Calculated properties

KBaCuH4 (P21/m) by r²SCAN → formation energy -0.40 eV per atom
tetragonal Rb2TaCl6 (I4/mmm) by r2SCAN+rVV10 → largest spin moment within a sphere 0.53 μB
La2PdSn3 (Pmm2) by r²SCAN → unscreened plasma energy of free electrons 2.46 eV, least unscreened plasma energy over polarisations 2.16 eV, lowest plasmon 12.37 eV, sunlight absorbed by an opaque piece 47 %, daylight through a 10 nm film 27 %, width of hyperbolic range 0.00 eV
monoclinic Ca2PdSb (P21/m), 121Sb Mössbauer spectrum by r2SCAN+rVV10 → isomer shift against InSb (Sb) 1.50 mm/s, quadrupole coupling (Sb) 2.34 mm/s, field gradient Vzz (Sb) -5.34 ×10²¹ V/m², field gradient's asymmetry (Sb) 0.42
tetragonal Mg2ZnIn (I4/mmm) by r²SCAN → plasma frequency 8.94 eV, rms Fermi velocity 13.4 ×10⁵ m/s, resistivity times mean free path 8.60 ×10⁻¹⁶ Ω m², lowest plasma frequency 8.89 eV, highest plasma frequency 9.02 eV, resistivity times mean free path along best axis 8.46 ×10⁻¹⁶ Ω m²
trigonal RbNiAsCl6 (P312) by r2SCAN+U+rVV10 shifted to the HSE06 gap → refractive index at 589 nm (across c) 1.98, refractive index at 589 nm (along c) 1.93
monoclinic C10H12BrNO2 (P21) by r2SCAN+rVV10 → energy above hull 217 meV/atom, cohesive energy 4.72 eV/atom, density 1.72 g/cm³
tetragonal La2HfN2Te2 (I4/mmm) by r2SCAN shifted to the HSE06 gap → refractive index at 589 nm (across c) 3.56, refractive index at 589 nm (along c) 3.86
orthorhombic KYZnSe3 (Cmcm) by r2SCAN+rVV10 → mean Bader charge (K) 0.83 e, mean Bader charge (Y) 1.97 e, mean Bader charge (Zn) 0.71 e, mean Bader charge (Se) -1.17 e
Si3O2Cl8 (Pnma) by r2SCAN+rVV10 → formation energy -1.85 eV per atom
orthorhombic Mg3AuSn (Pmma) by r²SCAN → field gradient Vzz (Sn) 11.7 ×10²¹ V/m², field gradient's asymmetry (Sn) 0.05
trigonal K3NaNi2Cl9 (P-3m1) by HSE → calculated band gap 0.00 eV
CsCl-type TiCu by r²SCAN → reflectance (450 nm) 42 %, reflectance (550 nm) 49 %, reflectance (633 nm) 46 %, reflectance (650 nm) 46 %
orthorhombic C4H6MnO6 (P212121) by HSE → calculated band gap 5.34 eV
C9H5BrO2 (P21) by HSE → calculated least direct gap 4.05 eV, calculated band gap with spin-orbit coupling 3.98 eV
tetragonal (XeF2)(IF5) (I4/m) by r2SCAN+rVV10 → quadrupole coupling size (I) 799 MHz, highest NQR line (I) 240 MHz
rhombohedral Sr3Al2(SeO3)6 (R-3c) by r2SCAN+SOC → r2SCAN gap with the coupling 4.38 eV
rhombohedral Bi2SeS2 (R-3m) by r2SCAN+rVV10 → hole mass (in the ab plane) 0.71 m_e, hole mass (along c) 1.8 m_e
monoclinic ordered Ba0.25Sr0.5Ca0.25Se (P2/m) by r2SCAN+rVV10 shifted to the HSE06 gap → refractive index at long wavelengths 2.20, electronic permittivity 4.85, refractive index at 589 nm 2.32, birefringence at long wavelengths 0.003, birefringence at 589 nm 0.006, Abbe number 13
orthorhombic CaYNi2Si4 (Amm2) by r²SCAN → reflectance (450 nm) 42 %, reflectance (550 nm) 43 %, reflectance (633 nm) 42 %, reflectance (650 nm) 41 %
triclinic C12H26S2 (P-1) by r2SCAN+rVV10 → elastic constant (C45) -6.5 GPa, elastic constant (C46) -4.9 GPa, elastic constant (C56) 3.8 GPa
rhombohedral Gd3BiSn4O14 (R-3m) by r²SCAN → formation energy -2.51 eV per atom
Hf6RuTe2 (P-62m) by r²SCAN → colour CIELAB (L*) 77, colour CIELAB (a*) -1, colour CIELAB (b*) 1, colour CIELAB (C*) 1
tetragonal Y5Sc4Ga4 (I4/m) by r²SCAN → resistivity times mean free path along worst axis 43.8 ×10⁻¹⁶ Ω m², spin polarisation of current -4 %